Computed values

Calculations on Sr<sub>8</sub>LaHf<sub>3</sub>V<sub>6</sub>O<sub>27</sub> (space group P-31m, No. 162) with r2SCAN yield a ΔH<sub>f</sub> of -3.25 eV atom⁻¹.

Calculations on AgMg<sub>2</sub>InS<sub>4</sub> (space group Cmmm, No. 65) with r2SCAN yield a ΔH<sub>f</sub> of -1.08 eV atom⁻¹.

Calculations on HgZn<sub>3</sub>Se<sub>4</sub> (space group P-43m, No. 215) with r2SCAN+rVV10 yield a calculated density of 6.18 g/cm3, a ΔE vs. competing phases of 20 meV/atom and an E<sub>coh</sub> per atom of 2.74 eV atom⁻¹.

With r2SCAN, we obtain for a magnesium germanium phosphide(101) slab (space group P-4m2, No. 115) (remark: may be polar) a γ<sub>surf</sub> of 0.71 J/m².

With Ziman's formula (on r2SCAN's electron-phonon coupling, with PBEsol's spin-orbit correction), we obtain for Ra2N (space group R-3m) (spin-orbit: if heavy) a (1/ρ)(dρ/dT) of the phonon-limited resistivity at room temperature in r2SCAN with any SOC correction of 0.365 % per K.

With r2SCAN+rVV10, we obtain for 4H-tin(IV) selenide (space group P6<sub>3</sub>mc, No. 186) a calculated density of 5.82 g/cm3, a ΔE vs. competing phases of -67 meV/atom and an E<sub>coh</sub> per atom of 3.40 eV atom⁻¹. When SnSe2 (P-3m1) is measured, the cohesive energy is 3.03 eV per atom (heats of formation). When SnSe2 (trigonal, P-3m1) is measured, the density is 6.01 g/cm³.

With r2SCAN+rVV10, we obtain for Mo<sub>4</sub>BS<sub>8</sub>Br<sub>3</sub> (space group P-6, No. 174) a bulk modulus B of 35 GPa.

With r2SCAN+rVV10, we obtain for the (0001) surface of LiMg6CoTa4O18 (space group P3) (no spin) a γ<sub>surf</sub> of 1.53 J/m².

Calculations on GeSiO<sub>4</sub> (space group Cmmm, No. 65) (temperature: 300) with r2SCAN yield a largest eigenvalue of κ<sub>lat</sub> (r2SCAN, phonon BTE, T = 300 K) of 69.05 W/(m K), a κ<sub>L</sub> (avg., isotopically pure, 300 K, r2SCAN-BTE) of 56.12 W/(m K), a four-phonon scattering rate of heat-carrying phonons normalized to their total rate at room temperature (Boltzmann equation, r2SCAN functional) of 2.3 %, a phonon MFP at 50% of cumulative κ<sub>L</sub> at room temperature from the Boltzmann transport equation with r2SCAN of 66.0 nm, a κ<sub>lat</sub> along the a axis at room temperature from the phonon Boltzmann equation in r2SCAN of 42.13 W/(m K) and a BTE-calculated b-direction phonon thermal conductivity κ<sub>ph</sub> at room temperature in r2SCAN of 49.68 W/(m K).

With r2SCAN, we obtain for KAu<sub>5</sub>Ga<sub>8</sub> (space group P-3m1, No. 164) a magnetic moment of 0.00 Bohr magnetons per atom.

Calculations on the (511) surface of SO2Cl2 (space group Fdd2) with r2SCAN+rVV10 yield a γ<sub>surf</sub> of 0.12 J/m².

Calculations on Rh2O3 (space group Ia-3) with r2SCAN yield a V/N of 10.9 A^3/atom.

Calculations on PbPt4Rh3O8 (space group R-3m) with r2SCAN yield a magnetic moment of 0.00 Bohr magnetons per atom.

Calculations on the (100) surface of Pd5Cu2In2 (space group P42/mnm) with r2SCAN yield a workfunction of 4.31 eV.

With r2SCAN, we obtain for dicalcium plumbide (space group Pnma, No. 62) a V/N of 32.6 A^3/atom.

Calculations on a chromium monoboride(010) slab (space group Cmcm, No. 63) (no spin) with PBEsol yield a γ<sub>surf</sub> of 3.66 J/m².